First-principles data

Within r²SCAN on r²SCAN+rVV10 geometries, a C atom (in C2H3O2; bonded to 2 O and C) of reacted acetic acid (split into C2H3O2 (on Hf) and H (on O)) on OH-terminated m-HfO2(001) (7.6 bridging OH nm⁻²) (θ = 0.95 nm⁻²) (remark: other products may be lower; less sure, as electrons probably drifted into a level that the hole pulls down) is found to have a Bader charge of C (with the core hole, counting its charge) of 0.46 e and an adsorbate's gain of Bader electrons with the core hole (which overstates the charge transfer) of 0.20.
Within ωB97M-V//ωB97X-D3(BJ), the gas-phase dissociative ionization e⁻ + GeMe2(NH2)2 → GeMe2(NH2)⁺ + NH2 + 2 e⁻ (remark: not checked against measurements) is found to have a thermochemical threshold energy at 0 K of 9.64 eV.
Within r²SCAN, an In atom (bonded to 5 O; 3.50 Å from the defect) at interstitial H (charge -1; as H on metal; nearest metals In at 1.8 Å, In at 2.0 Å, In at 2.8 Å, In at 3.2 Å and In at 3.3 Å) in In2O3 with an amorphous structure (remark: not checked against measurements; a learned potential made the glass; usually not the lowest form at this charge; without the cell's charged background, about 0.2 eV higher per unit of positive charge; with the core hole its sign may differ) is found to have an initial-state In 1s binding-energy shift (relative to its element's mean in the defect-free film) of -0.13 eV and an initial-state In 1s binding-energy shift (relative to the same atom without the defect) of -0.14 eV.
Within r²SCAN+rVV10, Sn-doped m-ZrO2 (P21/c), 3.12 cat% Sn (fully relaxed, single Zr31SnO64 SQS) (remark: not checked against measurements) is found to have a Hill bulk modulus of 167 GPa and a Hill shear modulus of 91 GPa.
Within r²SCAN, an unsupported (110) film with a thickness of 0.91 nm, made of MoSi2 (molybdenum disilicide) [#139] (thickness 4 ML, temperature 300 K, current direction [1-1-1], resolved by atomic-sphere weights) is found to have a share of the ballistic conductance (layer 1 from the top, Mo/Si) of 44.7 % and a share of the ballistic conductance (layer 2 from the top, Mo/Si) of 5.3 %.
Within r²SCAN+rVV10, Al0.67Sc0.33N with dual cation substitution by Mg (8.33%) and Ti (8.33%) in the layered-hexagonal (h-BN-type) phase, layers held planar (fully relaxed, single Al24Sc16Ti4Mg4N48 SQS) (remark: not checked against measurements) is found to have an energy relative to the wurtzite phase of 17.8 meV per formula unit.
Within r²SCAN + T-matrix and Boltzmann transport, C_Ga in GaP (gallium phosphide) (off-centre C configuration, q = -1, n_def = 1 × 10^20 cm^-3, phonon–electron scattering omitted) (remark: this method missed its lab check on dopants that give free carriers; the defect's scattering is probably a little low) is found to have a reduction of the lattice thermal conductivity at 300 K of 60 % and an added thermal resistivity at 300 K of 15 m K/kW.
As on Al's site in α-Al2O3 [R-3c] (in its lowest form at each charge) was studied in HSE06 (remark: the supercell may bias an open shell's anisotropy; not checked against measurements), where its transition level above the valence band top at a hydrostatic volume change of -1.5% (0/-1) equals 6.162 eV, its transition level above the valence band top at a hydrostatic volume change of +1.5% (0/-1) equals 5.994 eV, its transition level above the valence band top at -2% biaxial strain in the (001) plane (0/-1) equals 6.295 eV, its transition level above the valence band top at +2% biaxial strain in the (001) plane (0/-1) equals 5.685 eV, its transition level above the valence band top at -1% strain under uniaxial stress along [100] (0/-1) equals 6.111 eV and its transition level above the valence band top at +1% strain under uniaxial stress along [100] (0/-1) equals 6.006 eV.
Within BEEF-vdW on rescaled rev-vdW-DF2 geometries, O in place of one Ni atom 0.7 Å below the Ni-terminated δ-Ni2Si(100) surface (axes b < a < c, O relaxes off the site) (remark: the same calculation in rev-vdW-DF2 missed its lab check on pure metals) is found to have a segregation energy (from the like site 3.8 Å deep, negative if this site is favored) of -1.89 eV.
Within rev-vdW-DF2, the formation of MoOCl2* and O* from MoO2Cl2* on the Mo/N-terminated β-Mo2N(001) slab (remark: this method missed its lab check; it probably has a faster way to split) is found to have an activation barrier from the adsorbed reactant of 1.68 eV and an energy of the transition state relative to the gas-phase reactant of -3.76 eV.
Ti_Al in CuAl [#12] (Al(4i) site with dNN = 2.43 Å (to Cu), cell angle β = 125°) was studied in r²SCAN, where its relaxation volume (240-site supercell) equals 2.8 Å³, its distance from the defect atom to the nearest Cu atom equals 2.50 Å, its displacement of the Ti defect atom from the center of its site equals 0.10 Å and its Bader charge of the Ti defect atom equals 1.29 e.
A Ga atom (bonded to 4 O; 2.59 Å from the defect) at interstitial H (charge -1; as a hydroxyl; nearest metals Zn at 2.4 Å, Zn at 2.4 Å, Zn at 2.5 Å, Zn at 2.5 Å and Ga at 2.6 Å) in amorphous InGaZnO4 of low density (4.75 g/cm³) was studied in LAK on r²SCAN geometries (remark: such values missed their lab check; a learned potential made the glass; it may ionize in a larger cell; metals trap two of the electrons, and in HSE06 such forms are almost never as stable as charge +1; the sign means little, as η is near 1), where its quadrupole coupling C_Q of ⁷¹Ga equals -9.9 MHz.
Within scalar-relativistic Hartree-Fock, an isolated pair of neutral O and K atoms (lowest electronic state found, relative to the separate atoms) (remark: not checked against measurements) is found to have an interaction energy (0.1 Å apart) of 11215.4 eV, an interaction energy (0.125 Å apart) of 7878.7 eV, an interaction energy (0.15 Å apart) of 5816.2 eV, an interaction energy (0.2 Å apart) of 3438.4 eV, an interaction energy (0.25 Å apart) of 2165.7 eV and an interaction energy (0.3 Å apart) of 1437.5 eV.
Within PBEsol at r²SCAN's lattice, C_O-Mg_Zr in monoclinic zirconia (charge +4, at a 3-fold site of O, C1 symmetry, local vibrational mode: the highest of 3) (remark: its lab check passed, but had no case like this) is found to have a harmonic wavenumber of 1591 cm-1.
The bound H–vacancy pair, with the vacancy on the O site, in RuO2 (ruthenium dioxide) [#136] (H coordination: 3 Ru + 1 O) was studied in r²SCAN (remark: not checked against measurements; run without spin, though r2SCAN would give the crystal moments), where its binding energy of interstitial H to the vacancy (positive if they attract, without zero-point energy) equals 1.11 eV and its binding energy of interstitial H to the vacancy (positive if they attract, with zero-point energy) equals 1.25 eV.
Within PBEsol on rescaled r²SCAN geometries, an additional H atom in a-WN (in one cell, at the highest saddle of the easiest endless path, with nearby atoms W 1.76, W 1.79, W 1.84, N 2.00 Å away, without zero-point energy) (remark: not checked against measurements; for H in metallic glasses such barriers are mostly above the measured ones; a learned potential made the glass) is found to have an activation energy of permeation (per atom, from H2 gas) of 1.25 eV and an activation energy of diffusion of 1.68 eV.
Within r²SCAN, interstitial F in amorphous In-Ga-Zn oxide (In:Ga:Zn = 1:3:2) (at a site where it rests at charge -1 as a fluoride ion, with F bonded to In at 2.12 Å, Zn at 2.35 Å, In at 2.39 Å, Fermi level at the conduction band minimum, against ½F2) (remark: a learned potential made the glass; not checked against measurements; one site in one model) is found to have a formation energy (charge -1) of -3.43 eV.
Within CCSD(T)//ωB97X-D3(BJ), the reaction SiH(NCO)(g) → Si(NCO)(g) + H(g) (remark: not checked against measurements) is found to have a bond dissociation energy at 0 K of 3.12 eV.
Within transition-state theory on r²SCAN+rVV10, the reaction O-H* + RuO4 → O-RuO3(OH)* on amorphous MoO3 with an OH density of 4.1 nm⁻², as a model of native Mo oxide (1.46 nm² supercell, gas pressure 10 Pa) (remark: this method missed its lab check on sticking probabilities; an upper limit; from a constrained structure, not a true saddle; one patch of a glass that a learned potential made; the product can fall back, so it assumes a further step that takes 1 s; with estimated vibrations) is found to have a log10 of the net rate per site in s⁻¹, ignoring competing reactions (150 °C) of -16.5, a log10 of the net rate per site in s⁻¹, ignoring competing reactions (250 °C) of -15.6, a log10 of the net rate per site in s⁻¹, ignoring competing reactions (350 °C) of -14.9 and a log10 of the net rate per site in s⁻¹, ignoring competing reactions (450 °C) of -14.4.
Within ωB97X-D3(BJ), gaseous SiH2IN(CH3)2 is found to have a dipole moment of 2.30 D.
Within HISS, V_O near the a-SiO2/a-InGaZnO4 interface, model 2 (1.8 Å into the amorphous SiO2 from interface 1, total charge +1, reaction: among the atoms of Si-H-Si, a step that breaks In-O, In-O, Zn-O, O-Si and Si-H and forms In-O, In-O, Si-Si and O-H) (remark: one path at one site in one model; a more direct path may be much lower; more than one step, with one saddle converged; not checked against measurements) is found to have a forward barrier of 3.86 eV.
Within vdW-DF2, hexafluoroacetylacetone (enol) adsorbed on bare CoSi2(111), ending in a Si-Co-Si trilayer (coverage 0.91 per nm², intact) (remark: not checked against measurements) is found to have an adsorption energy (negative if bound) of -0.21 eV.
Within rev-vdW-DF2//r²SCAN+rVV10, the reaction PCl3 → PCl2* + Cl* (opening one of the surface's Si-Si bonds) on Si(100)-(2×1), with one H on each dimer atom (1.18 nm² cell) (remark: r2SCAN+rVV10 missed its lab check on barriers) is found to have an activation barrier (from the adsorbed state) of 1.47 eV and a transition-state energy (relative to the separated reactants) of 1.15 eV.
The reaction Hf* + 4 F* + 4 Al(CH3)3(g) → Hf vacancy + Hf(CH3)4(g) + 4 AlF(CH3)2(g) at a top Hf atom (originally bonded to 6 F) on amorphous HfF4 (1.39 nm² cell) was studied in HSE06-D3(BJ)//r²SCAN+rVV10 (remark: r2SCAN+rVV10 missed its lab check on which materials etch; one site of one small amorphous model), where its overall reaction energy per atom removed equals 3.91 eV.
An O atom (bonded to 1 Ga and 3 Zn at 1.97 to 2.05 Å) in In-Ga-Zn oxide (amorphous, 1:1:2 metal atomic ratio) (melt-quench model no. 5, without defects) was studied in HSE06 on r²SCAN geometries (remark: such values missed their lab check; a learned potential made the glass), where its quadrupole coupling C_Q of ¹⁷O equals -3.22 MHz.
Within ωB97M-V//ωB97X-D3(BJ), the dipolar dissociation (DD) channel e⁻ + GeH3F → F⁻ + [GeH3]⁺ + e⁻ (gas phase) (remark: not checked against measurements) is found to have a thermochemical threshold energy at 0 K of 9.88 eV.
Within RPBE on rescaled rev-vdW-DF2 geometries, S substituting for one Ir atom in the outermost plane of stepped Ir(211) (S shifts off the site during geometry optimization) (remark: the same calculation in rev-vdW-DF2 missed its lab check on pure metals) is found to have a substitution energy (S taken from gaseous H2S minus H2, Ir returned to solid Ir) of -1.21 eV and a segregation energy (from the like site 4.6 Å deep, negative if this site is favored) of -4.14 eV.
Within binary-encounter-Bethe (BEB) theory on Hartree-Fock orbitals with an ωB97M-V threshold, gaseous tBuCl (name: tert-butyl chloride) (remark: not checked against measurements) is found to have an electron energy at the peak of the ionization cross section of 74 eV.
Fe on Si's site in zinc-blende SiGe [F-43m] (an ordered alloy, net spin 5 μB at charge -1 and 4 μB at charge -2) was studied in HISS (remark: such values missed their lab check), where its vertical emission energy if radiative (electron capture at charge -1) equals 0.45 eV, its vertical photoionization energy (electron release from charge -2) equals 0.51 eV, its vertical emission energy if radiative (hole capture at charge -2) equals 0.84 eV and its vertical photoionization energy (hole release from charge -1) equals 0.90 eV.
gaseous MoCp2Me⁻ (singlet, anion of: bis(cyclopentadienyl)(methyl)molybdenum) was studied in ωB97X-D3(BJ), where its Hirshfeld charge on the Mo atom equals 0.35 e, its Hirshfeld charge on each cyclopentadienyl ligand equals -0.51 e and its Hirshfeld charge on the methyl ligand equals -0.34 e.
Within HSE06, Cr adsorbed on free-standing single-layer 2H-MoS2 (remark: such values missed their lab check) is found to have a transition level above valence band (+1/0) of 1.61 eV, a transition level below conduction band (+1/0) of 0.61 eV and a transition level relative to the vacuum level (+1/0) of -4.77 eV.
Within r²SCAN+rVV10 on rescaled rev-vdW-DF2 geometries, H in-diffusion at Si-terminated IrSi(011) (axes b < a < c, the most weakly bound atom of an adsorbed layer of 10.2 H atoms/nm² (8 per cell), with the others left on the surface, from its most stable site up to 2.15 Å deep to that 2.15 to 4.3 Å deep) (remark: not checked against measurements; a whole plane shifted sideways, so it may depend on the slab's size) is found to have an overall barrier (without zero-point energy) of 0.47 eV.